Task: estimate the harmonic transition-state theory on RPBE//rev-vdW-DF2 result for the reaction Al(C2H5)3* + CuI* → Al(C2H5)3I* + Cu* on Al/Cu-terminated θ-CuAl2(101) (remark: only an estimate, as no saddle converged).
Answer: common logarithm of the rate constant of the forward reaction in s⁻¹ per site, at 200 °C and unit coverages -1.7, common logarithm of the rate constant of the forward reaction in s⁻¹ per site, at 300 °C and unit coverages 0.6, common logarithm of the rate constant of the forward reaction in s⁻¹ per site, at 400 °C and unit coverages 2.2 and log10 of the reverse rate constant in s⁻¹ at 300 °C, per site at unit coverages 1.1

Q: What does PBEsol on HSE06 geometries give for the point defect S(O) in alpha-quartz germania [P3121] (charge +1, spin 1/2, about C1 symmetry, nucleus: O with 2 Ge at 1.74 to 1.75 Å, 3.39 Å from the atom with the most spin) (remark: a lower, rearranged state exists)?
A: The isotropic hyperfine parameter a for ¹⁷O is -3.77 MHz, the ¹⁷O dipolar hyperfine coupling T (A∥ = a_iso + 2T) is -2.56 MHz, the nuclear quadrupole coupling constant of ¹⁷O is -7.18 MHz and the integrated spin magnetization in the atom's Voronoi volume is 0.018 electrons.

Task: estimate the PBEsol result for Hf at the Σ5 (001) twist grain boundary in bcc Mo (one solute atom per 0.99 nm²) (remark: only its sign in r2SCAN was checked against measurements).
Answer: Rice-Wang ΔW_sep per solute, most favorable free-surface site on either side of the fracture (< 0 embrittling) -0.40 eV

Q: What does rev-vdW-DF2 give for the band of the antisymmetric Sn-O stretch of O bonded to Mo and three Sn (the higher in wavenumber of 2 such; one mode per cell) at the reacting site after the step MoO2Cl2 → MoO2Cl* + Cl* on uncovered rutile SnO2(110) slab (computational cell 1.3 nm² in area) (remark: not checked against measurements; the product may have lower forms; less sure, as it couples to atoms that were held)?
A: The out-of-plane IR intensity per cell is 0.4 km/mol.

Q: What does RPBE give for Mg at the coincidence interface of Ir(111) with β-Si3N4(0001) (one solute atom per 1.60 nm², matched at 25:3 surface cells, rotated by 30°, Si3N4 strained by 3.2% and 3.2%) (remark: not checked against measurements; an idealized interface, with no sites tried inside the Si3N4)?
A: The solute binding energy at the most stable site relative to a substitutional site in bulk Ir, negative if bound is -1.28 eV.

Q: What does PBEsol ΔSCF on HSE06 geometries give for an O atom (bonded to 2 Si at 1.63 to 1.66 Å with an angle of 130°; 3.4 Å from the defect's centre; 0.8 Å into the amorphous SiO2 from the interface) at a Si dangling bond (backed by three Si) (charge 0; spin moment 1 μB; 0.8 Å into the Si0.75Ge0.25 from the interface) in a stack of SiO2/Si0.75Ge0.25(001) strained to Si (remark: atoms' shifts narrowly missed their lab check; one small model of the interface; the alloy is an ordered stand-in; the mean of any spin-split line)?
A: The O 1s core-level shift relative to the same atom in the defect-free structure is -0.03 eV.

Q: What does ωB97M-V//ωB97X-D3(BJ) give for the gas-phase ion-pair formation e⁻ + CH2NMe2 → NMe2⁺ (rearranged) + CH2⁻ + e⁻ (parent molecule: dimethylaminomethyl radical) (remark: not checked against measurements)?
A: The thermochemical reaction threshold ΔE(0 K) is 9.24 eV.

Q: What does r2SCAN give for an O atom (bonded to 4 Ga; 3.78 Å from the defect) at an O vacancy holding one H (charge -1; as H on metal; the missing O was bonded to 3 Ga; nearest metals Ga at 1.9 Å, Ga at 2.0 Å, Ga at 2.2 Å, Ga at 3.0 Å and Ga at 3.2 Å) in amorphous Ga2O3 (remark: not checked against measurements; a learned potential made the glass; metals trap two of the electrons; without the cell's charged background, about 0.2 eV higher per unit of positive charge; with the core hole its sign may differ)?
A: The O 1s binding energy shift in the initial-state approximation, relative to the O mean in the pristine film is 0.17 eV and the initial-state O 1s core-level shift (CLS) from the same atom's binding energy in the pristine structure is -0.04 eV.

Q: What does HSE06 give for the point defect C(La) in hexagonal lanthana (μ_tot(q = -2) = 1 μB, μ_tot(q = -3) = 2 μB, q = -2 in a metastable atomic configuration) (remark: one charge is never the lowest (negative U); the same atoms are lower as another defect; such energies were too low in their lab check)?
A: The vertical emission energy for radiative electron capture at charge state -2 is 0.53 eV and the vertical defect-to-conduction-band transition energy, initial charge -3 is 3.05 eV.

Q: What does LAK on r2SCAN geometries give for an O atom (bonded to 2 In and 2 Zn at 1.99 to 2.30 Å) in amorphous InZnO_x (In/Zn = 5/1) (quenched structure 7, no defects) (remark: such values missed their lab check; a learned potential made the glass)?
A: The ¹⁷O quadrupole coupling constant (C_Q) is 3.61 MHz.

Task: estimate the r2SCAN+rVV10 result for the reaction Ti-O + H2 → Ti-H + H-O of one molecule with one Ti-O bond in amorphous SrTiO3 (at one 1.74 Å bond picked as typical, with the attacked Ti bonded to 5 O, and the leaving O to 1 Ti and 3 Sr at angles of 111°, 127° and 142° to the bond, in the product) (remark: a learned potential made the glass; other bonds change too; reducing the cations instead may be far more favourable; the attacked bond doesn't fully break).
Answer: Ti(attacked)–O(leaving) distance 1.97 Å, Ti···H separation of the attacked centre and the guest molecule's attacking atom 1.79 Å, H(attacking)–H(transferred) distance 3.26 Å and leaving O–transferred H separation 0.99 Å

Q: What does rev-vdW-DF2//r2SCAN+rVV10 give for the reaction N-Ti(NMe2)3* + N2H4 → N-Ti(NMe2)2(NHNH2)* + HNMe2 (co-reactant's ligand exchange; following N-H* + Ti(NMe2)4 → N-Ti(NMe2)3* + HNMe2; the grafted Ti is bonded to one NH of the surface) on (0001) face of β-Si3N4 bearing 6.0 NH2 and 6.0 NH per 100 Å² (simulation box cross-sectional area: 1.50 nm2) (remark: not checked against measurements)?
A: The adsorption energy E_ads of the reactant (negative = exothermic) is -0.60 eV, the reaction energy with reactants and products at infinite separation is -0.06 eV, the energy of reaction ΔEr at the most favourable site studied (reactants and products both separated) is -0.36 eV, the reaction energy ΔEr before product desorption, referenced to the separated reactants is 0.05 eV and the desorption energy of the gas-phase product is -0.11 eV.